Relaxed structures from a DFT study of Ge on Ga's site next to Zn on Ga's site in Ga2O3 (C2/m); on the Ga site with 4 O at a mean 1.84 Å and the Ga site with 4 O at a mean 1.84 Å

They can include metastable forms, forms that only their symmetry keeps from distorting, and reference structures, such as a clean host or a free molecule. Many lattices were held, and may come from another functional. Learned potentials proposed many of the starting structures, and made any amorphous part.

A supercell with the defect (66 Ga, 1 Ge, 102 O and 1 Zn atoms, charge +1, net moment 1 μB), relaxed in HSE06:
170
Lattice="-3.3507 -4.5598 -11.2842 -1.3888 -12.1593 5.641 -10.8679 6.0797 -5.6454" pbc="T T T"
Ga -13.519 -1.518 -15.261
Ga -13.52 1.52 -15.265
O -13.06 -4.558 -13.497
O -13.059 -1.522 -13.485
O -13.055 1.525 -13.493
Ga -10.17 -0.018 -12.959
Ga -10.179 -3.048 -12.946
O -9.187 -4.561 -12.657
O -9.186 -1.532 -12.656
Ga -13.402 -6.087 -12.352
Ga -13.404 -3.045 -12.329
Ga -13.398 0.006 -12.336
O -11.515 -6.086 -11.695
O -11.509 -0.001 -11.656
O -5.393 -4.565 -11.631
O -11.508 -3.043 -11.618
O -13.581 -7.612 -10.946
O -7.452 -6.083 -10.911
O -13.564 -4.543 -10.929
O -7.436 -3.037 -10.926
O -13.556 -1.528 -10.909
Ga -11.695 -7.592 -10.257
Ga -11.673 -4.597 -10.268
Ga -11.671 -1.501 -10.265
Ga -11.678 -10.641 -10.25
Ga -5.56 -6.075 -10.228
Ga -5.55 -3.04 -10.233
Ga -11.681 1.526 -10.241
O -9.787 -7.606 -9.869
O -3.641 -6.08 -9.911
O -9.772 -4.55 -9.91
O -9.776 -1.527 -9.906
O -9.765 1.516 -9.927
Ga -8.784 -9.122 -9.626
Ga -8.801 -6.079 -9.624
Ga -8.769 -3.039 -9.632
Ga -8.782 -0.007 -9.634
O -12.042 -6.085 -9.165
O -12.028 -12.157 -9.088
O -12.01 -9.113 -9.075
O -5.901 -7.594 -9.069
O -5.907 -4.56 -9.071
O -5.891 -1.516 -9.083
O -12.019 -0.001 -9.088
O -11.982 3.053 -9.086
O -12.016 -3.034 -9.012
O -8.321 -12.159 -7.856
O -8.314 -3.027 -7.856
O -8.357 -0.009 -7.851
O -8.358 -9.104 -7.84
O -8.393 -6.085 -7.834
Ga -5.43 -10.638 -7.298
Ga -11.628 -9.18 -7.304
Ga -5.405 -7.596 -7.307
Zn -11.686 -6.033 -7.326
Ga -5.437 -4.56 -7.303
Ge -11.548 -3.034 -7.315
Ga -5.427 -1.515 -7.311
Ga -11.597 0.016 -7.314
Ga -11.568 3.04 -7.3
O -4.444 -12.161 -7.034
O -10.582 -10.652 -7.018
O -4.44 -9.121 -7.012
O -4.436 -6.072 -7.012
O -10.579 -4.443 -7.02
O -4.457 -3.042 -7.015
O -10.621 -1.554 -7.047
O -10.589 1.51 -7.016
O -10.569 4.553 -7.03
O -10.597 -7.647 -6.835
Ga -8.658 -13.682 -6.696
Ga -8.662 -10.645 -6.692
Ga -8.579 -7.599 -6.658
Ga -8.66 -4.542 -6.692
Ga -2.561 -3.039 -6.689
Ga -8.63 -1.521 -6.687
Ga -8.676 1.519 -6.695
O -12.849 -3.026 -6.104
O -6.771 -13.677 -6.017
O -6.772 -10.639 -6.009
O -12.93 -9.128 -6.008
O -6.742 -7.594 -6.004
O -6.779 -4.56 -6.009
O -6.765 -1.514 -6.011
O -6.789 1.52 -6.014
O -12.988 -6.077 -5.922
O -8.83 -12.16 -5.286
O -8.799 -9.124 -5.278
O -8.814 -6.07 -5.29
O -2.7 -4.565 -5.273
O -8.83 -3.026 -5.287
O -2.74 -1.544 -5.27
O -8.841 -0.013 -5.295
O -8.836 3.035 -5.286
Ga -6.933 -12.162 -4.603
Ga -6.921 -9.131 -4.581
Ga -13.119 -7.588 -4.613
Ga -6.927 -6.07 -4.586
Ga -6.94 -3.041 -4.595
Ga -6.942 0.006 -4.6
Ga -6.949 3.039 -4.598
O -11.109 -7.609 -4.482
O -5.03 -15.2 -4.268
O -5.022 -12.16 -4.277
O -5.019 -9.124 -4.265
O -5.023 -6.078 -4.267
O -11.161 -4.564 -4.296
O -5.039 -3.049 -4.259
O -11.157 -1.514 -4.301
O -5.034 0.011 -4.268
O -11.16 1.524 -4.27
Ga -4.035 -13.68 -3.983
Ga -4.03 -10.647 -3.98
Ga -10.149 -9.139 -4.002
Ga -4.04 -7.599 -3.98
Ga -10.158 -6.068 -4.009
Ga -4.037 -4.559 -3.975
Ga -10.18 -3.04 -3.992
Ga -4.067 -1.52 -3.971
Ga -10.169 0.005 -3.984
O -7.277 -1.517 -3.451
O -7.285 -10.648 -3.436
O -7.28 -7.598 -3.445
O -7.291 -4.558 -3.435
O -7.294 1.519 -3.436
O -3.591 -13.68 -2.203
O -3.586 -10.637 -2.203
O -9.74 -9.114 -2.225
O -3.587 -7.597 -2.205
O -9.742 -6.095 -2.232
O -3.571 -4.558 -2.201
O -9.72 -3.05 -2.225
O -3.593 -1.522 -2.2
O -3.575 1.52 -2.209
Ga -6.829 -10.641 -1.662
Ga -6.832 -7.594 -1.669
Ga -6.827 -4.559 -1.662
Ga -6.814 -1.523 -1.683
O -5.835 -12.153 -1.366
O -5.851 -9.116 -1.377
O -5.839 -6.079 -1.373
O -11.972 -4.561 -1.38
O -5.839 -3.044 -1.358
Ga -3.949 -9.119 -1.059
Ga -10.064 -4.563 -1.059
Ga -3.929 -12.158 -1.044
Ga -10.056 -7.601 -1.046
Ga -3.931 -6.077 -1.049
Ga -3.928 -3.038 -1.041
Ga -3.926 0.001 -1.047
O -8.173 -7.598 -0.375
O -2.039 -6.081 -0.357
O -8.171 -4.567 -0.368
O -2.039 -3.038 -0.358
O -4.092 -10.587 0.371
O -4.071 -7.615 0.361
O -10.22 -6.079 0.356
O -4.091 -4.562 0.367
Ga -2.216 -10.689 1.071
Ga -2.201 -7.573 1.064
Ga -2.203 -4.547 1.054
O -6.43 -9.113 1.37
O -6.415 -6.084 1.365
Ga -5.437 -10.628 1.662
Ga -5.427 -7.603 1.653
O -2.538 -12.187 2.245
O -2.509 -9.124 2.171
O -2.549 -6.067 2.214
Ga -2.086 -12.165 4.013
Ga -2.084 -9.12 3.966
